DFT results

Compound  Symmetry  Functional  Enthalpy of formation [eV per atom]
BiLa3O7  Cmcm, No. 63  DFT-r2SCAN  -2.93